First-principles data

Within an optimally tuned hybrid (PBE-based), trigonal Rb2OTe (P31m) is found to have a tuned short-range exact-exchange mixing parameter of 46.1 % and a Wannier function spread (tuning orbital) of 3.35 Å². Within an optimally tuned hybrid (PBE-based), rhombohedral GaMgI3 (R-3) is found to have a tuned short-range exact-exchange mixing parameter of 43.6 % and a Wannier function spread (tuning orbital) of 2.54 Å². Within an optimally tuned hybrid (PBE-based), double perovskite ScKCs2Cl6 is found to have a tuned short-range exact-exchange mixing parameter of 46.8 % and a Wannier function spread (tuning orbital) of 6.23 Å². Within an optimally tuned hybrid (PBE-based), TiSnO4 (Cmm2) is found to have a tuned short-range exact-exchange mixing parameter of 21.6 % and a Wannier function spread (tuning orbital) of 1.02 Å². NaYCr2O8 (I-4m2) was studied in an optimally tuned hybrid (PBE-based), where its tuned short-range exact-exchange mixing parameter equals 20.1 % and its Wannier function spread (tuning orbital) equals 1.04 Å². Within an optimally tuned hybrid (PBE-based), triclinic RuSi4P4 (P1) is found to have a tuned short-range exact-exchange mixing parameter of 8.5 % and a Wannier function spread (tuning orbital) of 2.02 Å². PbLuCuSe2S (Cmcm) was studied in an optimally tuned hybrid (PBE-based), where its tuned short-range exact-exchange mixing parameter equals 29.7 % and its Wannier function spread (tuning orbital) equals 3.48 Å². Within an optimally tuned hybrid (PBE-based), rhombohedral HgNa4Sb2 (R-3m) is found to have a tuned short-range exact-exchange mixing parameter of 33.7 % and a Wannier function spread (tuning orbital) of 3.98 Å². hexagonal SrCs2P6 (P6/m) was studied in an optimally tuned hybrid (PBE-based), where its tuned short-range exact-exchange mixing parameter equals 17.2 % and its Wannier function spread (tuning orbital) equals 4.33 Å². tetragonal MgKAs (P4/nmm) was studied in an optimally tuned hybrid (PBE-based), where its tuned short-range exact-exchange mixing parameter equals 32.5 % and its Wannier function spread (tuning orbital) equals 3.13 Å². rhombohedral Li2GeWO6 (R3) was studied in an optimally tuned hybrid (PBE-based), where its tuned short-range exact-exchange mixing parameter equals 26.2 % and its Wannier function spread (tuning orbital) equals 1.03 Å². Tl2BaF4 (I4/mmm) was studied in an optimally tuned hybrid (PBE-based), where its tuned short-range exact-exchange mixing parameter equals 52.1 % and its Wannier function spread (tuning orbital) equals 2.28 Å². Within an optimally tuned hybrid (PBE-based), cubic AgRb2AsCl6 (Fm-3m) is found to have a tuned short-range exact-exchange mixing parameter of 37.7 % and a Wannier function spread (tuning orbital) of 8.24 Å². NaCdO(OH) (Cmcm) was studied in an optimally tuned hybrid (PBE-based), where its tuned short-range exact-exchange mixing parameter equals 20.2 % and its Wannier function spread (tuning orbital) equals 1.72 Å². Within an optimally tuned hybrid (PBE-based), cubic RaLiF3 (Pm-3m) is found to have a tuned short-range exact-exchange mixing parameter of 42.6 % and a Wannier function spread (tuning orbital) of 1.09 Å². Within an optimally tuned hybrid (PBE-based), K2BeZnAs2 (Pmmn) is found to have a tuned short-range exact-exchange mixing parameter of 30.4 % and a Wannier function spread (tuning orbital) of 3.63 Å². Within an optimally tuned hybrid (PBE-based), CuPt-ordered Ga0.5Al0.5As is found to have a tuned short-range exact-exchange mixing parameter of 30.6 % and a Wannier function spread (tuning orbital) of 3.02 Å². Within an optimally tuned hybrid (PBE-based), orthorhombic Te2SeO7 (Pmn2_1) is found to have a tuned short-range exact-exchange mixing parameter of 26.7 % and a Wannier function spread (tuning orbital) of 1.05 Å². orthorhombic antimony sulfoiodide (SbSI) (Pnma) was studied in an optimally tuned hybrid (PBE-based), where its tuned short-range exact-exchange mixing parameter equals 32.5 % and its Wannier function spread (tuning orbital) equals 3.03 Å².